DFT results

Calculations on the displacement of 2 H<sub>2</sub>O from [Mn(H<sub>2</sub>O)<sub>6</sub>]²⁺(aq) by C<sub>2</sub>H<sub>8</sub>N<sub>2</sub>(aq) to form [Mn(C<sub>2</sub>H<sub>8</sub>N<sub>2</sub>)(H<sub>2</sub>O)<sub>4</sub>]²⁺(aq) (ligand, in any protonation state: ethylenediamine) with ωB97M-V/SMD//B3LYP-D4 with no outer waters (remark: this method missed its lab check; the method's mean absolute error on like measurements is 8.1 log units) yield a log10 of the stability constant at 25 °C of 8.7 and a standard reaction Gibbs energy at 25 °C of -49.6 kJ/mol.
With LAK on r2SCAN geometries, we obtain for a Zn atom (bonded to 3 O and 1 H; to 4 O without the defect; 1.69 Å from the defect) at an O vacancy holding one H (charge -1; as H on metal; the missing O was bonded to 2 Ga and 1 Zn; nearest metals Ga at 1.3 Å, Ga at 2.0 Å, Zn at 2.1 Å, Ga at 3.1 Å and Ga at 3.3 Å) in a-GaZnO (Ga:Zn = 2:1) (remark: such values missed their lab check; a learned potential made the glass; metals trap two of the electrons, and in HSE06 such forms are almost never as stable as charge +1; the sign means little, as η is near 1) a ⁶⁷Zn C_Q of -27.2 MHz.
With r2SCAN+rVV10, we obtain for trichloro(cyclopentadienyl)hafnium adsorbed on a full inhibitor layer of acetic acid (bound by AcOH → C2H3O2* + ½ H2; 7.4 per nm²) on bare W(110) (1.48 nm² cell) a d(H_mol···O_inh), shortest of 2.20 Å, a z-position of the precursor Hf relative to the top heavy atom of the undisturbed layer of 4.0 Å and a net molecular charge in the adsorbed state (Bader partitioning) of -0.01 e.
Calculations on the gas-phase reaction Bi(nPr)Cl2 → BiCl2 + nPr with a collision-limit estimate on ωB97M-V//PBE0-D3(BJ) (remark: not checked against measurements) yield an upper limit of log10 k∞ (k∞ in s⁻¹) at 200 °C of -2.5, an upper limit of log10 k∞ (k∞ in s⁻¹) at 300 °C of 1.4 and an upper limit of log10 k∞ (k∞ in s⁻¹) at 400 °C of 4.1.